compound; space group; functional; result
Cd3HgTe4; Pmm2; HSE06; "density ρ 6.156 g/cc; ⟨d_NN⟩ 2.841 Å"
YPd5Al4; P4/mmm; r2SCAN; "density ρ 7.831 g/cc; ⟨d_NN⟩ 2.667 Å; lattice parameter a 3.109 Å; c-axis lattice parameter 15.99 Å; mean bond length between the Y site and its 14 nearest neighbours 3.139 Å"
Ba2InIrO6; #12; PBEsol; "density ρ 8.169 g/cc; ⟨d_NN⟩ 2.141 Å; lattice parameter a 10.04 Å; b-axis lattice constant 5.788 Å; c-axis lattice parameter 5.817 Å; cell angle beta (conventional cell) 125.4 degrees"
CdInPt; #129; r2SCAN; "density ρ 10.73 g/cc; ⟨d_NN⟩ 2.755 Å; lattice parameter a 4.511 Å; c-axis lattice parameter 6.425 Å; mean bond length between the Cd site and its 4 nearest neighbours 2.813 Å"